Calculated properties

## AlGaNAs (Cm), Cm order with 56% unlike pairs
r2SCAN+rVV10 results
remark: doubtful: it includes the strain energy of another functional's geometry
energy relative to the Cm order with 67% unlike pairs: -25.23 meV/atom